First-principles data

Calculations on GaCa3N (Pm-3m) (spin-orbit: if heavy) with phonons alone in r2SCAN, at 300 K yield a phonon-limited electrical resistivity at room temperature of 37.01 μΩ-cm and an electronic mean free path ℓ at room temperature from r²SCAN, with any spin–orbit coupling correction included of 4.9 nm.
With the Boltzmann equation for a metal (on r2SCAN's electron-phonon coupling, with PBEsol's spin-orbit correction), we obtain for Lu3S4 (Cmmm) (spin-orbit: if heavy) a phonon-limited electrical resistivity at room temperature of 23.56 μΩ-cm, a lowest principal value of ρe-ph at room temperature from r2SCAN with any correction for spin-orbit interaction of 22.13 μΩ-cm, a ratio of worst-direction to best-direction resistivity in r2SCAN, after any SOC correction of 1.12, an electronic mean free path ℓ at room temperature from r²SCAN, with any spin–orbit coupling correction included of 11.1 nm, a r2SCAN Drude scattering time τ of electrons at room temperature, including any SOC correction of 13.1 fs and a r2SCAN square-wire resistivity ρ (w = 8 nm, T = 300 K, any SOC correction included) of 47.1 μΩ-cm.
With phonons alone in r2SCAN, at 300 K, we obtain for C15 Laves phase Pd2Ba (spin-orbit: if heavy) a phonon-limited electrical resistivity at room temperature of 37.28 μΩ-cm and an electronic mean free path ℓ at room temperature from r²SCAN, with any spin–orbit coupling correction included of 22.8 nm.
With phonons alone in PBEsol, with the spins held in order, at 300 K, we obtain for Pt3Ni3Co2Fe (C2) a phonon-limited electrical resistivity at room temperature of 3.95 μΩ-cm and an electronic mean free path ℓ (300 K, phonon scattering only) of 45.9 nm.
Calculations on TiMgSc2B4N2 (R3m) (spin-orbit: if heavy) with phonons alone in r2SCAN, at 300 K yield a phonon-limited electrical resistivity at room temperature of 35.02 μΩ-cm and an electronic mean free path ℓ at room temperature from r²SCAN, with any spin–orbit coupling correction included of 5.7 nm.
With phonons alone in PBEsol, with the spins held in order, at 300 K, we obtain for Fe5MnV2 (P4/mmm) (remark: relaxed again to a volume 9% smaller than its try's) a phonon-limited electrical resistivity at room temperature of 24.68 μΩ-cm and an electronic mean free path ℓ (300 K, phonon scattering only) of 5.5 nm.
With phonons alone in r2SCAN, at 300 K, we obtain for ZrTi4InGaC3 (R3m) (spin-orbit: if heavy) a phonon-limited electrical resistivity at room temperature of 16.57 μΩ-cm and an electronic mean free path ℓ at room temperature from r²SCAN, with any spin–orbit coupling correction included of 12.9 nm.
With phonons alone in r2SCAN, at 300 K, we obtain for ScTi2B4C (R-3m) (spin-orbit: if heavy) a phonon-limited electrical resistivity at room temperature of 9.75 μΩ-cm and an electronic mean free path ℓ at room temperature from r²SCAN, with any spin–orbit coupling correction included of 17.7 nm.
With phonons alone in r2SCAN, at 300 K, we obtain for Al4Zr7C10 (P-3m1) (spin-orbit: if heavy) a phonon-limited electrical resistivity at room temperature of 34.84 μΩ-cm and an electronic mean free path ℓ at room temperature from r²SCAN, with any spin–orbit coupling correction included of 13.7 nm.
With phonons alone in r2SCAN, at 300 K, we obtain for Co2Be9Al (P-4m2) (spin-orbit: if heavy) a phonon-limited electrical resistivity at room temperature of 17.46 μΩ-cm and an electronic mean free path ℓ at room temperature from r²SCAN, with any spin–orbit coupling correction included of 10.1 nm.
Calculations on TcSc3C4 (Immm) (spin-orbit: if heavy) with phonons alone in r2SCAN, at 300 K yield a phonon-limited electrical resistivity at room temperature of 45.39 μΩ-cm and an electronic mean free path ℓ at room temperature from r²SCAN, with any spin–orbit coupling correction included of 7.3 nm.
Calculations on Co4FeTiGe2 (I41/amd) with phonons alone in PBEsol, with the spins held in order, at 300 K (remark: relaxed again to a c axis 11% longer than its try's) yield a phonon-limited electrical resistivity at room temperature of 93.50 μΩ-cm and an electronic mean free path ℓ (300 K, phonon scattering only) of 2.6 nm.
Calculations on MgB2C (Amm2) (spin-orbit: if heavy) with phonons alone in r2SCAN, at 300 K yield a phonon-limited electrical resistivity at room temperature of 15.50 μΩ-cm and an electronic mean free path ℓ at room temperature from r²SCAN, with any spin–orbit coupling correction included of 20.5 nm.
With the Boltzmann equation for a metal (on r2SCAN's electron-phonon coupling, with PBEsol's spin-orbit correction), we obtain for MoTaCN (Pmm2) (spin-orbit: if heavy) a phonon-limited electrical resistivity at room temperature of 25.10 μΩ-cm, a lowest principal value of ρe-ph at room temperature from r2SCAN with any correction for spin-orbit interaction of 19.81 μΩ-cm, a ratio of worst-direction to best-direction resistivity in r2SCAN, after any SOC correction of 1.78, an electronic mean free path ℓ at room temperature from r²SCAN, with any spin–orbit coupling correction included of 19.3 nm, a r2SCAN Drude scattering time τ of electrons at room temperature, including any SOC correction of 39.7 fs and a r2SCAN square-wire resistivity ρ (w = 8 nm, T = 300 K, any SOC correction included) of 41.9 μΩ-cm.
With phonons alone in r2SCAN, at 300 K, we obtain for Cu3Ge (P63/mmc) (spin-orbit: if heavy) a phonon-limited electrical resistivity at room temperature of 7.64 μΩ-cm and an electronic mean free path ℓ at room temperature from r²SCAN, with any spin–orbit coupling correction included of 13.0 nm.
With the Boltzmann equation for a metal (on r2SCAN's electron-phonon coupling, with PBEsol's spin-orbit correction), we obtain for Ta3As2Se (P-62m) (spin-orbit: if heavy) a phonon-limited electrical resistivity at room temperature of 19.59 μΩ-cm, a lowest principal value of ρe-ph at room temperature from r2SCAN with any correction for spin-orbit interaction of 15.62 μΩ-cm, a ratio of worst-direction to best-direction resistivity in r2SCAN, after any SOC correction of 1.44, an electronic mean free path ℓ at room temperature from r²SCAN, with any spin–orbit coupling correction included of 8.8 nm, a r2SCAN Drude scattering time τ of electrons at room temperature, including any SOC correction of 15.4 fs and a r2SCAN square-wire resistivity ρ (w = 8 nm, T = 300 K, any SOC correction included) of 26.7 μΩ-cm.
With phonons alone in PBEsol, with the spins held in order, at 300 K, we obtain for Co2Fe (P-3m1) a phonon-limited electrical resistivity at room temperature of 3.14 μΩ-cm and an electronic mean free path ℓ (300 K, phonon scattering only) of 48.7 nm.
With phonons alone in r2SCAN, at 300 K, we obtain for Sc3TiN4 (Cmmm) (spin-orbit: if heavy) a phonon-limited electrical resistivity at room temperature of 14.89 μΩ-cm and an electronic mean free path ℓ at room temperature from r²SCAN, with any spin–orbit coupling correction included of 11.8 nm.
Calculations on TiMo2C3 (P63/mmc) (spin-orbit: if heavy) with phonons alone in r2SCAN, at 300 K yield a phonon-limited electrical resistivity at room temperature of 24.88 μΩ-cm and an electronic mean free path ℓ at room temperature from r²SCAN, with any spin–orbit coupling correction included of 11.8 nm.
With phonons alone in PBEsol, with the spins held in order, at 300 K, we obtain for FeNiPt (Imm2) a phonon-limited electrical resistivity at room temperature of 4.56 μΩ-cm and an electronic mean free path ℓ (300 K, phonon scattering only) of 34.0 nm.
With phonons alone in r2SCAN, at 300 K, we obtain for V4C3 (R-3m) (spin-orbit: if heavy) a phonon-limited electrical resistivity at room temperature of 33.32 μΩ-cm and an electronic mean free path ℓ at room temperature from r²SCAN, with any spin–orbit coupling correction included of 5.0 nm.
With phonons alone in r2SCAN, at 300 K, we obtain for Zr2CN (R-3m) (spin-orbit: if heavy) a phonon-limited electrical resistivity at room temperature of 12.76 μΩ-cm and an electronic mean free path ℓ at room temperature from r²SCAN, with any spin–orbit coupling correction included of 8.7 nm.
With the Boltzmann equation for a metal (on r2SCAN's electron-phonon coupling, with PBEsol's spin-orbit correction), we obtain for WKO3 (Pm-3m) (spin-orbit: if heavy) a phonon-limited electrical resistivity at room temperature of 7.86 μΩ-cm, a lowest principal value of ρe-ph at room temperature from r2SCAN with any correction for spin-orbit interaction of 7.86 μΩ-cm, a ratio of worst-direction to best-direction resistivity in r2SCAN, after any SOC correction of 1.00, an electronic mean free path ℓ at room temperature from r²SCAN, with any spin–orbit coupling correction included of 19.7 nm, a r2SCAN Drude scattering time τ of electrons at room temperature, including any SOC correction of 23.5 fs and a r2SCAN square-wire resistivity ρ (w = 8 nm, T = 300 K, any SOC correction included) of 18.3 μΩ-cm.
With phonons alone in r2SCAN, at 300 K, we obtain for TiScN2 (P4/mmm) (spin-orbit: if heavy) a phonon-limited electrical resistivity at room temperature of 18.52 μΩ-cm and an electronic mean free path ℓ at room temperature from r²SCAN, with any spin–orbit coupling correction included of 5.9 nm.